Simulation summary

## the gas-phase reaction CoCp2 + Si(OH)4 → Co(OSi(OH)3)Cp + CpH, second reactant: a molecular model of a silanol, in a model with no Si-H; surface modeled: silica
ωB97X-D3(BJ) results
remark: the new group bends back onto the metal, which a surface may not allow
length of the newly formed Co–O bond in the first product: 1.91 angstrom
Mayer bond order (MBO) of the newly formed Co–O bond in the first product: 0.66
Co Hirshfeld charge (first product): 0.38 e